Simulation summary

* Sc₂Rh₆B (111) (space group Fm3̄m, cubic), t_film = 4.6 Å: hybrid DFT (HSE06) density of electronic states g(E) within roughly 0.2 eV on either side of the Fermi level 0.613 states/eV per atom
* In2AlN2P (space group C2): DFT (r2SCAN) lattice constant a 5.125 Å, b lattice parameter 15.32 Å, lattice parameter c 3.550 Å, density 5.216 g/cm³, nearest-neighbor distance averaged over all atoms 2.138 Å, avg. distance from In to its 4 NNs 2.263 Å
* Y2IrNi (space group Fm-3m), neutral Ir vacancy, 32-atom cell, from the pure elements: mBEEF (remark: doubtful: it includes the strain energy of another functional's geometry) E_form 1.69 eV
* CsAlSe₂ (001) (space group C2/c, monoclinic), t_film = 16.6 Å: hybrid DFT (HSE06) EA 2.19 eV
* PtPd3 (space group P-6m2), Ga substituting for Pt, 1 in 9: SevenNet-l3i5 (machine-learned potential) substitution energy E_sub -1.84 eV
* Rh₂CuAl₈ (space group C2/m, monoclinic): HISS calculated band gap 0.00 eV
* Ba4Au3Zn (space group Pmm2): TM density of electronic states g(E) within roughly 0.4 eV on either side of the Fermi level 0.771 states/eV per atom
* LiCuZnHfS₄ (space group P222, orthorhombic): DFT (LDA) formation enthalpy -1.18 eV per atom
* LaAg₂Al₂ (space group I4/mmm, tetragonal): r2SCAN+D4 formation enthalpy -0.36 eV per atom
* PtNi2Si3 (space group R3m), (11-20) surface, 7.4 Å film: hybrid DFT (HSE06) density of electronic states g(E) within roughly 0.2 eV on either side of the Fermi level 0.260 states/eV per atom
* Y₂ScIn₂ (100) (space group P4/mbm, tetragonal), t_film = 15.6 Å: hybrid DFT (HSE06) density of electronic states g(E) within roughly 0.2 eV on either side of the Fermi level 0.612 states/eV per atom
* Ta₃W₁₃ (space group Amm2, orthorhombic): TM density of electronic states g(E) within roughly 0.4 eV on either side of the Fermi level 0.384 states/eV per atom
* MgZrPdCu (110) (space group F4̄3m, cubic), t_film = 13.6 Å: EAM (force field) surface energy 1.38 J m⁻²
* HfNbCrN₃ (space group C2/m, monoclinic): DFT (r2SCAN) (remark: not the ground state) formation enthalpy -1.26 eV per atom
* CdSb2Se4 (space group C2/m), Hg substituting for Sb, 1 in 12: r2SCAN+D3(BJ) lattice constant a 13.43 Å, b lattice parameter 4.018 Å, lattice parameter c 7.196 Å, average bond length at the dopant site (6 nearest neighbors) 2.974 Å, change in cell volume per atom -3.688 %
* Li₂TlCl₃, (010) thin film, thickness: approx. 8 Å, indexing: ordered cell: DFT (LDA) valence band maximum below the vacuum level 6.37 eV